DFT results

## Cu segregated at the Σ7 (21-30)[0001] symmetric tilt grain boundary in hcp Ru, substituting on the most compressed Ru site, one solute atom per 0.61 nm²
r2SCAN meta-GGA results
remark: this method missed its lab check
segregation energy from a substitutional site in bulk Ru (negative if bound): -0.59 eV